Simulation summary

Fe9Ni3O16 (Pmm2) by PBE+U => lattice parameter a 6.061 Å, unit-cell parameter b 6.092 Å, c-axis lattice parameter 8.445 Å